{"formula": "LiCdTi₂Al₂Ga₂", "sg": "Fmm2, orthorhombic", "xc": "r²SCAN", "mean distance from Li to its 12 nearest neighbours [Å]": 2.814}
{"formula": "Mg₂Ir₂LiZn₃", "sg": "C222, orthorhombic", "xc": "r²SCAN", "mean distance from Li to its 12 nearest neighbours [Å]": 2.725}
{"formula": "LiAl2Pt3Pd6", "sg": "C2/m", "xc": "r²SCAN", "mean distance from Li to its 12 nearest neighbours [Å]": 2.748, "mean distance from Al to its 12 nearest neighbours [Å]": 2.731}
{"formula": "Li₃CdTi₄Al₄Ga₄", "sg": "Fmm2, orthorhombic", "xc": "r²SCAN", "mean distance from Li to its 12 nearest neighbours [Å]": 2.796}